Computed values

| Crystal | Symmetry | Functional | Y 4d projected DOS at the Fermi level (states/eV per Y atom) | Pd 4d projected DOS at the Fermi level (states/eV per Pd atom) | Ge 4s projected DOS at the Fermi level (states/eV per Ge atom) | Ge 4p projected DOS at the Fermi level (states/eV per Ge atom) |
|---|---|---|---|---|---|---|
| YPdGe | Imm2 | r2SCAN | 0.42 | 0.21 | 0.016 | 0.38 |